Simulation summary

Q: What does HSE06 on r2SCAN geometries give for a Ga atom (bonded to 4 O; 3.17 Å from the defect) at an O vacancy (charge 0; the missing O was bonded to 2 Ga and 1 Zn; nearest metals Zn at 1.3 Å, Ga at 1.6 Å, Ga at 2.8 Å, Ga at 3.2 Å and Ga at 3.5 Å) in Ga-Zn-O in the amorphous phase (Ga:Zn at. ratio 2:1) (remark: such values missed their lab check; a learned potential made the glass; includes a lasting rearrangement of the glass)?
A: The ⁷¹Ga QCC (C_Q) is 20.5 MHz.

Q: What does LAK on r2SCAN geometries give for a Ga atom (bonded to 4 O; to 5 O without the defect; 1.98 Å from the defect) at an O vacancy (charge +2; the missing O was bonded to 4 Ga; nearest metals Ga at 2.0 Å, Ga at 2.1 Å, Ga at 2.3 Å, Ga at 2.4 Å and Ga at 3.6 Å) in amorphous Ga-Zn oxide (Ga:Zn = 5:1) (remark: such values missed their lab check; a learned potential made the glass)?
A: The ⁷¹Ga QCC (C_Q) is -17.7 MHz.

Q: What does DFT (r2SCAN) give for a Ga atom (neighbours O at 1.88, 1.91, 1.95, 1.98 and 2.03 Å; nearest metal In at 3.05 Å; 2.95 Å from the defect) at interstitial H (charge +1; as a hydroxyl; nearest metals Ga at 2.4 Å, Ga at 2.5 Å, Ga at 2.9 Å, In at 3.0 Å and Ga at 3.1 Å) in In-Ga-O in the amorphous phase (In:Ga at. ratio 1:5) (remark: such values missed their lab check; a learned potential made the glass; includes a lasting rearrangement of the glass)?
A: The ⁷¹Ga QCC (C_Q) is -16.5 MHz and the electric field gradient asymmetry parameter is 0.80.

Q: What does HSE06 on r2SCAN geometries give for a Ga atom (bonded to 4 O at 1.82 to 1.90 Å) in amorphous Ga2O3 (defect-free, quenched sample 7) (remark: such values missed their lab check; a learned potential made the glass)?
A: The ⁷¹Ga QCC (C_Q) is 20.6 MHz.

Task: estimate the LAK on r2SCAN geometries result for a Ga atom (bonded to 4 O; 3.46 Å from the defect) at an O vacancy (charge 0; the missing O was bonded to 1 Ga and 3 Zn; nearest metals Zn at 1.4 Å, Zn at 1.8 Å, Zn at 2.1 Å, Ga at 2.2 Å and Ga at 3.5 Å) in Ga-Zn-O in the amorphous phase (Ga:Zn at. ratio 1:1) (remark: such values missed their lab check; a learned potential made the glass).
Answer: ⁷¹Ga QCC (C_Q) 16.1 MHz

Q: What does LAK on r2SCAN geometries give for a Ga atom (bonded to 4 O; 2.92 Å from the defect) at an O vacancy holding one H (charge -1; as H on metal; the missing O was bonded to 1 In, 2 Ga and 1 Zn; nearest metals Ga at 1.8 Å, In at 1.9 Å, Ga at 2.3 Å, Zn at 2.3 Å and Ga at 3.5 Å) in amorphous In-Ga-Zn-O (In:Ga:Zn = 3:2:1) (remark: such values missed their lab check; a learned potential made the glass; metals trap two of the electrons, and in HSE06 such forms are almost never as stable as charge +1; the sign means little, as η is near 1)?
A: The ⁷¹Ga QCC (C_Q) is 6.1 MHz.

Task: estimate the LAK on r2SCAN geometries result for a Ga atom (bonded to 4 O; 3.89 Å from the defect) at interstitial H (charge -1; as a hydroxyl; nearest metals Zn at 2.4 Å, Ga at 2.4 Å, Ga at 2.4 Å, Ga at 2.5 Å and Ga at 2.7 Å) in amorphous In-Ga-Zn-O (In:Ga:Zn = 1:4:1) (remark: such values missed their lab check; a learned potential made the glass; metals trap two of the electrons, and in HSE06 such forms are almost never as stable as charge +1; includes a lasting rearrangement of the glass).
Answer: ⁷¹Ga QCC (C_Q) -20.9 MHz

Q: What does LAK on r2SCAN geometries give for a Ga atom (bonded to 5 O; 3.83 Å from the defect) at an O vacancy with one H 2.5 Å away (charge -1; as H on metal; the missing O was bonded to 2 Ga and 1 Zn; the metals nearest to the vacant site are Ga at 1.4 Å, Zn at 1.6 Å, Ga at 2.9 Å, Ga at 3.4 Å and Zn at 3.4 Å) in amorphous In-Ga-Zn-O (In:Ga:Zn = 2:3:1) (remark: such values missed their lab check; a learned potential made the glass; metals trap two of the electrons, and in HSE06 such forms are almost never as stable as charge +1)?
A: The ⁷¹Ga QCC (C_Q) is -12.3 MHz.